{"compound": "Li4Sc7Zr10N19", "space_group": "P3m1", "method": "DFT-r2SCAN", "density [g cm⁻³]": 5.56, "energy relative to competing phases [meV per atom]": 35, "cohesive energy [eV atom⁻¹]": 6.42, "density of states at the Fermi level [per eV per atom]": 0.17}
{"compound": "Rh3CuGa2", "space_group": "P-3m1", "method": "DFT-r2SCAN", "atomic volume [Å³/atom]": 13.2}
{"compound": "trigonal Zn3BaS4", "space_group": "P3121", "method": "r2SCAN+rVV10", "B0 [GPa]": 62}
{"compound": "rhombohedral ScAuO2", "space_group": "R-3m", "method": "DFT-r2SCAN", "hydrogenic donor ionization energy ED [meV]": 73.3, "effective Bohr radius of a hydrogenic donor [Å]": 6.9, "total (electronic + ionic) dielectric constant ε0 for screening of a point charge": 13.4}
{"compound": "tetragonal V3Sc4FeO16", "space_group": "P-4m2", "method": "r2SCAN+U", "atomic volume [Å³/atom]": 11.7}
{"compound": "tetragonal ordered Ta0.8Nb0.2Re", "space_group": "I4/mmm", "method": "DFT-r2SCAN", "density [g cm⁻³]": 17.92, "energy relative to competing phases [meV per atom]": 0, "cohesive energy [eV atom⁻¹]": 8.07, "density of states at the Fermi level [per eV per atom]": 0.22}
{"compound": "rhombohedral NiMg4Te4", "space_group": "R3m", "method": "r2SCAN+rVV10", "net spin moment [μB/atom]": 0.00}
{"compound": "Sr3Al2N4", "space_group": "Pnna", "system": "(100) surface", "method": "r2SCAN+rVV10", "surface energy [J/m²]": 1.36}
{"compound": "orthorhombic AlLi5Cs6As2Te2Se2", "space_group": "Pccm", "method": "DFT-HSE06", "calculated bandgap energy [eV]": 2.36}
{"compound": "SrTe2O7", "space_group": "P2/c", "method": "DFT-r2SCAN", "net spin moment [μB/atom]": 0.00}
{"compound": "monoclinic Zr6Tb6N11", "space_group": "C2/m", "system": "isolated O solute atom", "method": "DFT-r2SCAN", "ΔH_sol(O on N site) [eV]": -6.61, "N-site substitutional solution enthalpy of O at solute saturation [eV]": 0.19, "volume change per O atom substituting for N [Å³]": -2.1}
{"compound": "monoclinic Cd7Mg8AgTe16", "space_group": "Pm", "system": "(120) surface", "method": "DFT-r2SCAN", "surface energy [J/m²]": 0.29}
{"compound": "monoclinic Ti2Ga2O7", "space_group": "P21/c", "method": "DFT-r2SCAN", "net spin moment [μB/atom]": 0.00}
{"compound": "triclinic Ta2SiTe4", "space_group": "P-1", "method": "r2SCAN+rVV10", "atomic volume [Å³/atom]": 25.8}
{"compound": "monoclinic CoFeMn", "space_group": "P21/m", "system": "(100) surface", "method": "DFT-r2SCAN", "surface energy [J/m²]": 2.07}
{"compound": "Ti6Au3Tl", "space_group": "P-6m2", "method": "r2SCAN+rVV10", "remark": "the magnetic order is undecided", "highest magnetic moment on any atom [μB]": 0.45, "magnetization [T]": 0.00, "Fermi-level spin polarization magnitude [%]": 0.00, "FM stabilisation energy against the most favourable competing order [meV per magnetic atom]": -2}
{"compound": "ZrSnS3", "space_group": "R-3", "method": "r2SCAN+rVV10", "formation energy [eV atom⁻¹]": -1.22}
{"compound": "orthorhombic AlPd2O6", "space_group": "Pbcn", "method": "DFT-r2SCAN", "atomic volume [Å³/atom]": 9.9}
{"compound": "orthorhombic Nd3SiTe2", "space_group": "Immm", "method": "r2SCAN+rVV10", "density [g cm⁻³]": 6.45, "energy relative to competing phases [meV per atom]": 17, "density of states at the Fermi level [per eV per atom]": 0.34}
{"compound": "monoclinic Al7O9N", "space_group": "C2/m", "method": "DFT-r2SCAN", "formation energy [eV atom⁻¹]": -3.07}
{"compound": "monoclinic Sb2SeS2", "space_group": "C2/m", "method": "r2SCAN+rVV10", "shear modulus [GPa]": 14, "Young's modulus [GPa]": 34}
{"compound": "tetragonal Mo2WC3", "space_group": "P4/mmm", "method": "DFT-r2SCAN", "B0 [GPa]": 284}
{"compound": "BaSr3Te2Se2", "space_group": "R-3m", "method": "r2SCANh", "calculated bandgap energy [eV]": 2.66}
{"compound": "monoclinic Ag5Cu", "space_group": "C2/m", "method": "DFT-r2SCAN", "shear modulus [GPa]": 30, "Young's modulus [GPa]": 82}